Calculated properties

According to LAK, a sheet of HfS2 has an EA of 4.97 eV. At the PBE0@PBE level, an isolated sheet of beta-gallium(II) selenide (P6_3/mmc) (3 layers) shows an EA of 3.37 eV. Experimentally, GaSe (phase not stated) has an electron affinity of 3.35 eV. At the LDA level, SnGe3 (11-20) (R3m) (8.3 Å film, hydrogen-capped) shows an EA of 3.89 eV. At the PBEsol+D3(BJ) level, alpha-aluminium hydride (11-20) (11.2 Å film) shows an EA of 4.88 eV. According to r2SCAN+D3(BJ), an isolated sheet of alpha-titanium(III) chloride (R-3) (2 layers) has an EA of 5.06 eV. At the HSE06@PBE level, zirconium orthosilicate (1 0 0) (I-4m2) (7.4 Å film) shows an EA of 2.17 eV. At the PBE level, alpha-magnesium dihydride (0 0 1) (P4_2/mnm) (15.0 Å film) shows an EA of 2.03 eV. At the PBE level, AlGaP2 (11-20) (R3m) (3.9 Å film) shows an EA of 3.79 eV. According to PBE+D3(BJ), an isolated sheet of Al3BN4 has an EA of 2.41 eV. According to HSE06@PBE, scheelite-type lead(II) tungstate (0 0 1) (6.1 Å film) has an EA of 3.35 eV. At the PBE level, AlInPAs (11-20) (R3m) (12.4 Å film) shows an EA of 4.03 eV. At the PBEsol level, AlGaIn3P5 (11-20) (R3m) (8.1 Å film) shows an EA of 4.09 eV. At the r2SCAN level, the (100) surface of tetragonal ZrOS (P4/nmm) (10.7 Å film) shows an EA of 4.29 eV. According to revPBE+D3(BJ), the (100) surface of Cd2ZnTe3 (I-4m2) (6.7 Å film) has an EA of 3.33 eV. According to PBEsol, SnSiO4 (0 1 0) (Cmmm) (12.9 Å film) has an EA of 5.82 eV. According to HSE06@PBE, an isolated sheet of In2TeSe (R3m) (1 layer) (remark: doubtful) has an EA of 3.92 eV. At the rev-vdW-DF2 level, an isolated sheet of MoW2S6 (Cm) (2 layers) (remark: doubtful) shows an EA of 4.10 eV. At the PBEsol level, trilithium arsenide (11-20) (P6/mmm) (6.8 Å film) shows an EA of 3.35 eV. According to PBEsol, Ge3C (11-20) (P3m1) (3.6 Å film) has an EA of 4.24 eV. According to rev-vdW-DF2, an isolated sheet of PtSn3Se8 (C2/m) (1 layer) has an EA of 5.10 eV. According to RPBE, B3 aluminium antimonide (1 1 0) (17.5 Å film) has an EA of 4.17 eV. Experimentally, the (110) surface of AlSb (F-43m) has an electron affinity of 3.65 eV (single crystal, (110) face, photoelectric threshold minus gap). At the PBE level, an isolated sheet of MoWTe4 (under +0.8% of biaxial strain in its plane) shows an EA of 3.78 eV. According to r2SCAN, γ-tin(II) fluoride (0 0 1) (P4_12_12) (8.2 Å film) has an EA of 2.12 eV. At the PBEsol level, β-carborundum (1 1 0) (15.4 Å film, hydrogen-capped) shows an EA of 3.50 eV.